| Crystal | Symmetry | Case | Functional | Result |
|---|---|---|---|---|
| BaSbTe$_3$ | P2$_1$2$_1$2$_1$, no. 19 | - | r2SCAN+rVV10 | magnetic moment per atom 0.00 μB/atom |
| Ag$_2$W$_2$O$_7$ | P-1, no. 2 | - | HSE06 | theoretical direct band gap 3.77 eV; theoretical E$_g$ (with SOC) 3.65 eV; density 7.05 g/cm3; ΔE vs. competing phases -12 meV/atom |
| Ba$_2$NiSi$_3$ | P-62m, no. 189 | - | r²SCAN | G 32 GPa; elastic modulus (E) 80 GPa |
| CsNb$_6$S$_8$ | P-3, no. 147 | - | r²SCAN | G 64 GPa; elastic modulus (E) 157 GPa |
| In2GeSe4 | C2/m | - | r²SCAN | bulk modulus B$_0$ 49 GPa |
| YTiSbO$_6$ | P312, no. 149 | - | r2SCAN+rVV10 | cell volume per atom 12.4 A^3/atom |
| Li$_2$GeO$_3$ | Cmc2$_1$, no. 36 | neutral oxygen vacancy (VO) | HSE06 | ΔM$_{tot}$ per vacancy 0.00 μB |
| La$_2$O$_2$(O$_2$) | C2/m, no. 12 | (201) slab | r2SCAN+rVV10 | surface energy per unit area 1.00 J m⁻² |
| PdCrW$_2$O$_8$ | Cmmm, no. 65 | (010) slab | r²SCAN | vacuum work function 5.17 eV |
| Sc$_5$In$_6$ | P4/mmm, no. 123 | - | PBEsol | cell volume per atom 22.2 A^3/atom |
| Rb3AuSn4 | Pmmn | - | r²SCAN | magnetic moment per atom 0.00 μB/atom |
| Ni$_7$GaSi$_{16}$ | Fm-3m, no. 225 | (111) slab, no spin | r²SCAN | surface energy per unit area 0.95 J m⁻² |
| ZrAgBe | Cmcm, no. 63 | (010) slab | r²SCAN | vacuum work function 4.28 eV |
| sigma-phase Nb$_2$Pt | - | (211) slab | r²SCAN | surface energy per unit area 2.64 J m⁻² |
| UMn$_4$Al$_8$ | I4/mmm, no. 139 | - | r²SCAN | spin polarization of the current (negative for minority spin) 34 %; smallest unscreened plasma frequency for any polarisation direction 3.19 eV; maximum plasma frequency over all directions 3.70 eV; bulk resistivity times mean free path, ρ$_{0λ}$ 18.8 10⁻¹⁶ Ω m²; resistivity × electron MFP, best axis 18.2 10⁻¹⁶ Ω m²; ρλ along the worst axis 20.2 10⁻¹⁶ Ω m² |
| Cu2Al2Se3S | C2 | - | HSE06 | theoretical direct band gap 2.52 eV; theoretical E$_g$ (with SOC) 2.49 eV |